Computed values

Crystal; Symmetry; System; experiment; Method; Remark; Result
Fe3 Ni1 Pt2; C2/m; -; -; PBEsol+DMFT; -; "highest long-lived on-site d-electron moment in the paramagnetic (PM) phase 2.581 μ_B; largest instantaneous d-electron local moment 2.803 μ_B"
F8 Ni1 Y2; C2/m; (110) slab, 11.0 Å thick film; -; hybrid DFT (HSE06); -; surface formation energy 1.02 J m-2
O4 Sr2 Ta1; I4/mmm; -; -; LDA (VWN); -; density of states within about 0.2 eV of the Fermi energy 0.359 states/eV per atom
V7Fe6; R-3m; (10-11) surface, 11.9 Å film; -; DFT (r2SCAN); doubtful; surface formation energy 2.74 J m-2
Cr1 Ir4 Ti8 V3; Pm-3m; -; -; WC; -; "density of states within about 0.4 eV of the Fermi energy 1.019 states/eV per atom; DOS spin polarization near E_F -30.29 %; largest atomic spin magnetic moment 1.121 μ_B; magnetocrystalline anisotropy energy E_MCA (positive favors an easy axis) 0.000 meV/atom; uniaxial magnetocrystalline anisotropy constant K_u (positive for easy axis) 0.000 MJ/m³; orbital magnetic moment of the most magnetic element 0.007 μ_B"
chalcopyrite CuGaS2; I-42d; substitutional Cd impurity at the Ga site (CdGa), site fraction 1/8; undoped CuGaS2 (chalcopyrite, I-42d): band gap 2.5 eV; hybrid DFT (HSE06); doubtful: a missing or small moment may come from starting with too little spin, or none; "calculated largest gap near E_F 2.100 eV; calculated E_gap (HOMO-LUMO) 0.000 eV"
V2Nb3Ta2C7; R3m; Ge substituting for C (site 6 of 7), 4.76% Ge; -; hybrid DFT (HSE06); -; density of states within about 0.4 eV of the Fermi energy 0.336 states/eV per atom
Sn4GeSi3; R3m; neutral Si vacancy (next to 4 Si), 32-atom cell; -; DFT (PBEsol); doubtful: the average over energy may be far from the value at the Fermi level itself, and can even change the other way; density of states within about 0.4 eV of the Fermi energy 0.247 states/eV per atom
Np1 S2; P4/nmm; substitutional P impurity at the S site (PS) (8-fold site), site fraction 1/16; -; DFT (LDA); doubtful: it includes the strain energy of another functional's geometry; energy of substitution 0.01 eV
Au1 In4 Pd15; P4/mmm; neutral In-site vacancy (VIn) (site 1 of 2), 40-site supercell; -; DFT (PBEsol); -; density of states within about 0.4 eV of the Fermi energy 0.893 states/eV per atom
Cu4 Ge1 Se8 Si1 Zn2; Amm2; -; -; HSE03; -; calculated band gap 0.81 eV
Nb1 Sc2 Si2; P4/mbm; (101) slab, 13.0 Å thick film; -; optPBE-vdW; -; density of states within about 0.2 eV of the Fermi energy 0.872 states/eV per atom
Ga1 Mn2; Fmmm; -; -; DFT (r2SCAN); -; "DOS spin polarization near E_F -39.24 %; largest atomic spin magnetic moment 3.882 μ_B"
La4 Sb2 Sn1; I-42d; substitutional Ga impurity at the Sn site (GaSn), site fraction 1/4; -; hybrid DFT (HSE06); -; density of states within about 0.4 eV of the Fermi energy 0.747 states/eV per atom
Pd1 Sc1 Si1; P31m; -; -; DFT (r2SCAN); -; "length of lattice vector a 6.571 Å; c-axis lattice parameter 3.934 Å"
CsGeBiBr6; P312; (11-20) surface, 10.9 Å film; -; hybrid DFT (HSE06); doubtful: it includes the strain energy of another functional's geometry; surface formation energy 0.10 J m-2